First-principles data

- monoclinic Cs$_{8}$O$_{3}$Br$_{2}$ (No. 12): r2SCAN+rVV10 shifted to the HSE06 gap principal index of refraction at λ = 589 nm with vibration direction 39° from c 1.79, RI at 589 nm (vibration direction 22° from a) 1.83, refractive index for 589 nm light polarised parallel to the b-axis 1.84
- triclinic CuTiF$_{6}$ (No. 2): r2SCAN shifted to the HSE06 gap n (λ = 589 nm, E nearly ⊥ bc) 1.56, principal index of refraction at λ = 589 nm with vibration direction 12° from c 1.58, RI at 589 nm (vibration direction 38° from b) 1.61
- monoclinic RbInCrCl$_{6}$ (No. 5): r2SCAN+U+rVV10 shifted to the HSE06 gap principal index of refraction at λ = 589 nm with vibration direction 29° from c 1.68, RI at 589 nm (vibration direction 32° from a) 1.72, refractive index for 589 nm light polarised parallel to the b-axis 1.72
- In3Al2F9 (R-3c): r2SCAN shifted to the HSE06 gap refractive index at 589 nm (E ⊥ c) 1.82, refractive index at 589 nm for light polarized along c 1.80
- orthorhombic NiSiSe (No. 29): r2SCAN shifted to the HSE06 gap refractive index along the a axis at 589 nm 5.43, refractive index for 589 nm light polarised parallel to the b-axis 6.00, refractive index at 589 nm for light polarized along c 5.36
- triclinic K$_{2}$Zn(H$_{2}$P$_{2}$O$_{7}$)$_{2}$·2H$_{2}$O (No. 2): r2SCAN shifted to the HSE06 gap RI at 589 nm (vibration direction 46° from a) 1.51, RI at 589 nm (vibration direction 52° from b) 1.52, principal index of refraction at λ = 589 nm with vibration direction 26° from c 1.55
- triclinic C$_{11}$H$_{7}$ClO$_{3}$ (No. 2): r2SCAN+rVV10 shifted to the HSE06 gap RI at 589 nm (vibration direction 34° from a) 1.54, principal index of refraction at λ = 589 nm with vibration direction 35° from c 1.98, RI at 589 nm (vibration direction 24° from b) 2.37
- monoclinic Sr$_{3}$N$_{2}$ (No. 12): r2SCAN shifted to the HSE06 gap refractive index along c* at a wavelength of 589 nm 2.69, refractive index for 589 nm light polarised parallel to the b-axis 2.75, refractive index along the a axis at 589 nm 2.85
- LiCa2InCl6 (R3): r2SCAN+rVV10 shifted to the HSE06 gap refractive index at 589 nm (E ⊥ c) 1.85, refractive index at 589 nm for light polarized along c 1.83
- orthorhombic BiMg$_{2}$O$_{2}$(AsO$_{4}$) (No. 63): r2SCAN shifted to the HSE06 gap+SOC refractive index along the a axis at 589 nm 1.93, refractive index for 589 nm light polarised parallel to the b-axis 1.87, refractive index at 589 nm for light polarized along c 1.97
- orthorhombic Ba$_{2}$PdO$_{3}$ (No. 71): r2SCAN shifted to the HSE06 gap refractive index along the a axis at 589 nm 2.13, refractive index for 589 nm light polarised parallel to the b-axis 2.37, refractive index at 589 nm for light polarized along c 2.41
- tetragonal AgAuGa$_{2}$Se$_{4}$ (No. 82): r2SCAN+rVV10 shifted to the HSE06 gap refractive index at 589 nm (E ⊥ c) 3.23, refractive index at 589 nm for light polarized along c 3.05
- orthorhombic Rb$_{2}$LiAlAs$_{2}$ (No. 72): r2SCAN+rVV10 shifted to the HSE06 gap refractive index along the a axis at 589 nm 2.82, refractive index for 589 nm light polarised parallel to the b-axis 2.75, refractive index at 589 nm for light polarized along c 2.92
- orthorhombic Ac$_{2}$(CN$_{2}$)NI (No. 65): r2SCAN shifted to the HSE06 gap refractive index along the a axis at 589 nm 2.27, refractive index for 589 nm light polarised parallel to the b-axis 2.35, refractive index at 589 nm for light polarized along c 2.26
- orthorhombic CsCeHgTe$_{3}$ (No. 63): r2SCAN+rVV10 shifted to the HSE06 gap refractive index along the a axis at 589 nm 2.79, refractive index for 589 nm light polarised parallel to the b-axis 2.60, refractive index at 589 nm for light polarized along c 2.86
- BaSrCdBiAs (Cmc21): r2SCAN+rVV10 shifted to the HSE06 gap refractive index along the a axis at 589 nm 3.93, refractive index for 589 nm light polarised parallel to the b-axis 3.81, refractive index at 589 nm for light polarized along c 3.97